compound & case & functional & isotropic component of the boron-11 hyperfine interaction [MHz] & axial part b of the boron-11 hyperfine tensor (where A∥ = a + 2b) [MHz] & boron-11 quadrupole coupling constant (QCC) [MHz] & net spin within the atom's Voronoi cell [electrons] \\
\hline
zinc-blende BN & C at the N position (C_N), charge 0, spin 1/2, about C3v symmetry, nucleus: B with 3 N at 1.53 to 1.54 Å and 1 C at 1.74 Å, 1.74 Å from the atom with the most spin & PBEsol on HSE06 geometries & 23.0 & 12.8 & 0.67 & 0.120 \\